Calculated properties

When Cr on Mo's site beside an adatom of H in free-standing monolayer 2H-MoSe2 is calculated with r2SCAN+rVV10 (remark: the same atoms are lower as another defect; not checked against measurements), the pairing energy (> 0 is attractive) for neutral pair from neutral constituents is 0.83 eV.

We ran r2SCAN+rVV10 on a double C substitution at adjacent upper and lower Se sites of an isolated 2H-WSe2 monolayer (remark: not checked against measurements) and found that its pairing energy (> 0 is attractive) for neutral pair from neutral constituents is 0.21 eV.

We ran hybrid DFT (HSE06) on V_N–Bi_B pair in isolated 1L h-BN (remark: depends on the cell's size; not checked against measurements) and found that its pairing energy (> 0 is attractive) for neutral pair from neutral constituents is 3.78 eV.